Simulation summary

Within r²SCAN+rVV10, Rb3Ce2USe6 (space group C2/m, #12) is found to have a formation energy of -1.9 eV/atom. Within r²SCAN+U, Na2PbUCl8 (space group P2/m, #10) is found to have a formation energy of -1.9 eV/atom.